[DFT-r2SCAN] CrFeF6 in R-3: crystallographic density D_x = 3.83 g cm⁻³, crystal binding energy relative to isolated atoms = 4.54 eV/atom